[HSE06 ΔSCF on r²SCAN geometries] BN [F-43m], Mg on B's site next to a vacancy of N, charge 0, atom: Mg with 3 N at 1.91 Å and 3 B at 2.36 Å, part of the defect (remark: such values missed their lab check, which had only other elements; the frozen core may make Mg's shifts 10 to 20% too large): ΔE_B(Mg 2p) relative to Mg_B (q = -1) = 1.52 eV
[LC-ωPBE-D3(BJ)/SMD//B3LYP-D4] reaction of InF₂(H₂O)–OIn(OH)₂(H₂O) (model compound for In₂O₃) with HF and the H₃O⁺ ion that cleaves the In–O linkage in water, 3 additional explicit water molecules, 1 M preassociated etchant, incoming ligand binds to the metal first (remark: this method missed its lab check; the metal has fewer neighbors than in many solids, so may react far more easily than its film; the metal may hold too few waters; ωB97M-V's barriers on metals are below measured ones; forms with a further bridge, which can be much lower, were left out): maximum Gibbs energy rise from the reactants or any minimum to a later transition state at 25 °C = 53.6 kJ/mol, log10 of the pseudo-first-order Eyring rate constant per bond in s⁻¹ at 25 °C and 1 mol/L preassociated etchant = 3.4
[hybrid DFT (HSE06)] alpha-aluminum(III) oxide [R-3c, no. 167], Al-site Re, charge -1, spin 1/2, about C1 symmetry, nucleus: Al with 6 O at 1.81 to 1.98 Å, 3.47 Å from the atom with the most spin (remark: the isotropic part lacks core polarization): smallest-magnitude principal value of the ²⁷Al hyperfine tensor = 10.3 MHz, ²⁷Al principal hyperfine constant A_ii (middle in magnitude) = 10.6 MHz, ²⁷Al principal hyperfine constant A_ii (largest in magnitude) = 13.3 MHz
[RPBE//r²SCAN+rVV10] hydroxylated wurtzite ZnO(0001), OH_br density = 5.6 nm⁻² (br = bridging), reaction O-SnI3* + H2O → O-SnI2(OH)* + HI (co-reactant's ligand exchange; following O-H* + SnI4 → O-SnI3* + HI; the grafted Sn is bonded to two O of the surface; one surface proton has also moved), A = 1.08 nm² per surface cell (remark: not checked against measurements; the polar slab has an unscreened field): pre-reaction adsorption energy, negative when bound = -0.66 eV, best-site reaction energy including product desorption, from separated reactants to separated products (best of the sites found) = 0.90 eV
[hybrid DFT (HSE06)] HfZrO₄ (hafnium zirconate) [Pc, no. 7], complex of Zr-site Y and Zr-site Y, polar orthorhombic phase, Hf and Zr in alternate (001) planes, charge -1, spin 1/2, about C1 symmetry, nucleus: O with 2 Hf at 2.09 to 2.12 Å and 1 Zr at 2.22 Å, 2.71 Å from the atom with the most spin (remark: this charge is never the stable one): N_p↑ − N_p↓ in the atom's PAW sphere = 0.046 electrons
[optB86b-vdW on r²SCAN geometries] hexagonal TaB₂ (tantalum diboride) [P6/mmm, no. 191], In diffusion by exchange with a vacancy, on the Ta sublattice, in a pair with one Ta vacancy (remark: the same calculation in r2SCAN missed its lab check): Q at fixed vacancy concentration = 5.37 eV
[RPBE ΔSCF on r²SCAN+rVV10 geometries] bare W(110), surface W atom (bonded to H and 10 W, and to N of the adsorbate; 0.1 Å above the adsorbate-free surface's top heavy atom) beside the adsorbed product of the step N2H4 → NHNH2* + H* (N2H4 dissociates at a bond to H), coverage 0.88 per nm² (remark: its lab check passed, but had no case like this; the product may have lower forms): W 4f7/2 core-level binding energy (CLBE, Fermi-level reference, aligned to one measured peak) = 31.36 eV, W 4f7/2 binding energy shift relative to the substrate peak = -0.03 eV
[r²SCAN with HSE06 band edges] quartz-type germanium(IV) oxide, Ge-site Rh (remark: a charge may not be stable; the carriers may be the host's own; a further charge may be stable): max. stable charge state q = 3 e
[r²SCAN-D4/SMD//B3LYP-D4 with no outer waters] the aqueous equilibrium [Cu(C2H4NO2)2(H2O)] + C2H4NO2⁻ ⇌ [Cu(C2H4NO2)3]⁻ + H2O, ligand, in any protonation state: glycinate (remark: the same calculation in ωB97M-V/SMD missed its lab check; the method's mean absolute error on like measurements is 10.1 log units): log K for binding at 25 °C = 2.1
[DFT (r2SCAN)] beta-trisilicon tetranitride, complex of Si-site P and an O interstitial, charge 0, Cs symmetry, local vibrational mode: the 2nd highest of 3, mostly of atoms other than the defect's P and O, in a phonon gap: fractional contribution to the mode's kinetic energy from the larger contributor of 2 nitrogen atoms 1.69 Å from the defect's phosphorus = 0.24, proportion of the vibrational mode's kinetic energy carried by an N neighbour 1.69 Å away from the P of the defect (lesser share of 2 such neighbours) = 0.19, mode KE fraction on one nearby N = 0.11, fractional contribution of the defect's phosphorus atom to the kinetic energy of the mode = 0.07, normalized kinetic energy distribution (KED) weight in the mode for a neighboring N atom 1.66 Å away from the defect's P = 0.02
[LAK on r²SCAN geometries] amorphous InGaZnO_x (In/Ga/Zn molar ratio 4/1/1), Ga atom (bonded to 4 O; to 5 O without the defect; 2.95 Å from the defect) at an O vacancy with one H 4.2 Å away (charge -1; as H on metal; the missing O was bonded to 1 In and 2 Ga; the metals nearest to the vacant site are Zn at 1.7 Å, In at 1.8 Å, In at 2.3 Å, In at 2.4 Å and Ga at 3.5 Å) (remark: such values missed their lab check; a learned potential made the glass; metals trap two of the electrons, and in HSE06 such forms are almost never as stable as charge +1): ⁷¹Ga C_Q = 22.8 MHz
[DFT (r2SCAN)] amorphous In-Ga-Zn oxide (In:Ga:Zn = 1:1:2), O atom (bonded to 2 In and 2 Zn; 3.07 Å from the defect) at interstitial H (charge -1; as H on metal; nearest metals Zn at 1.7 Å, Zn at 1.8 Å, Zn at 2.8 Å, Zn at 3.0 Å and In at 3.0 Å) (remark: not checked against measurements; a learned potential made the glass; usually not the lowest form at this charge; without the cell's charged background, about 0.2 eV higher per unit of positive charge; with the core hole its sign may differ): initial-state oxygen 1s core-electron binding energy minus its mean value in the film without defects = -0.12 eV, initial-state ΔBE(O 1s) vs. the same atom without the defect = -0.16 eV
[ωB97M-V//ωB97X-D3(BJ)] the gas-phase dissociation W(C2H4)(CO)5⁻ (in loosely held pieces) → W(C2H4)(CO)4⁻ + CO (remark: not checked against measurements): dissociation energy at 0 K = 0.55 eV
[DFT-PBEsol] cubic Cu (copper) [Fm-3m, no. 225], adsorbed Br* on the (100) facet, unreconstructed vicinal (9 -1 1) surface, steps along [011], terrace width 11.4 Å, one Br per 7.6 Å of step length, Br at a step site, bound to 2 step-edge Cu (remark: converged only to about 0.04 eV): work function minus that of the bare surface = 0.35 eV
[DD-PBE0 on HSE06 geometries] orthorhombic HfO₂ (hafnium(IV) oxide) [Pca2₁, no. 29], complex of Hf-site Y and a H interstitial, charge +1, spin 1/2, about C1 symmetry, nucleus: O with 3 Hf at 2.08 to 2.18 Å and 1 Y at 3.06 Å, 2.72 Å from the atom with the most spin (remark: the electron may be partly the host's own): ¹⁷O isotropic hyperfine coupling constant = -7.43 MHz, ¹⁷O anisotropic HFCC A_aniso (A∥ = A_iso + 2A_aniso) = -8.81 MHz, C_Q(¹⁷O) = 0.75 MHz, net unpaired spin inside the atomic Voronoi polyhedron = 0.050 electrons
[r²SCAN+rVV10] hydroxylated monoclinic ZrO₂ (001) slab, 7.5 bridging OH per nm², 0.9 OH per nm² replaced by Cl, surface area of 1.07 nm² per cell: mean QTAIM (Bader) atomic charge in the starting surface, surface Zr subsequently bonded to 1 added Cl = 2.67 e, mean net atomic charge (Bader) after modification, surface Zr with 1 added Cl neighbors = 2.63 e, average initial length of the Zr–O back bonds left unbroken by the modification, for surface Zr atoms that bond to 1 added Cl = 2.139 Å, mean bond distance from surface Zr carrying 1 added Cl to its back-bonded O neighbours, intact bonds, after modification = 2.127 Å
[DFT (r2SCAN)] cubic RuAl (ruthenium monoaluminide) [Pm-3m, no. 221], Re diffusion by exchange with a vacancy, begun from Re on an Ru site and an Ru vacancy, lowest pair configuration with Re relocated to an Al site (remark: not checked against measurements; the host rearranges differently round the pair and the lone vacancy): solute–vacancy binding energy (positive = attractive) = 0.34 eV
[HSE06+D3(BJ)] O dangling bond (backed by two Hf) with F in place of the O near the interface of amorphous HfO2 on monolayer WSe2, in the amorphous HfO₂, 1.0 Å away from interface 2 (remark: one site in one model; not checked against measurements): passivation reaction energy (negative if exothermic) exchanging atoms with F2 molecules and O2 molecules (Fermi level at mid-gap of monolayer WSe2) = -1.45 eV
[DFT-PBEsol] Pt [Fm-3m], Nb on Pt's site at the 1/2⟨110⟩ edge dislocation, Burgers vector 1/2⟨110⟩, line along ⟨112⟩, glide plane (111), one defect per 9.6 Å of line: distance between Nb and its closest neighboring atom in the bulk = 2.74 Å, Löwdin partial charge of Nb in bulk material = 0.21 e
[HSE06-D3(BJ)//r²SCAN+rVV10] SnF₄ (001) surface, reaction Sn(PEt3)* + 4 F* → Sn vacancy + SnF4(PEt3)(g) at a top Sn atom (originally bonded to 6 F), surface area of 1.65 nm² per cell (remark: not checked against measurements; a state may be metastable): desorption energy (E_des) of the etch product = 5.02 eV
[PBEsol at r²SCAN's lattice] diamond (carbon), complex of a Mg substitutional and an O substitutional, charge state 0, C1 symmetry, close to Cs (remark: the ground state's spin is unsure): interatomic distance d_O–C from the defect O, averaged over 2 adjacent C atoms = 1.426 Å
[CCSD(T) with measured sublimation enthalpies] the reaction Rh(MeCp)(chd)(g) + 5/4 chd(g) → Rh(s) + 13/4 C6H6(g) + 11/4 H2(g), chd: 1,3-cyclohexadiene: 298 K reaction enthalpy = -0.57 eV
[DFT (r2SCAN)] cubic Mo (molybdenum) [Im-3m, no. 229], (100) cleavage through a layer of substitutional Be on Mo sites, Be at the cleaved surface after relaxation, Be areal density 2.52 nm⁻², i.e. 1 per 4 in-plane primitive cells, uncharged cell, interlayer spacing 1.58 Å at the cut (remark: r2SCAN probably overstates the clean faces' magnetism): partial charge on beryllium from Bader analysis = 0.69 e, d_min(Be-Mo) = 2.473 Å, height of beryllium relative to the outermost substrate atom = -0.23 Å
[rev-vdW-DF2] clean Si₀.₂₅Ge₀.₇₅(001)-(2×1) surface, band of the rock of CH3 bonded to Si (mixed with the wag of SiH2 bonded to C and Si; 2 modes per cell) at the reacting site after the step SiH3CH3(g) → SiH2CH3* + H* (at the two atoms of one dimer (bare Si and bare Si)), in-plane cell area of 2.5 nm² (remark: the product may have lower forms): intensity-weighted band centre (harmonic) = 837 cm-1